First-principles data

According to optB88-vdW, Al3In3S7 in Pm (remark: doubtful: it includes the strain energy of another functional's geometry) has an In6S7–Al6S7 mixing energy (P21/m endmembers as reference) of -17.63 meV/atom.
According to optB88-vdW, Al3In9S14 in Pm (remark: doubtful: it includes the strain energy of another functional's geometry) has an In6S7–Al6S7 mixing energy (P21/m endmembers as reference) of 22.62 meV/atom.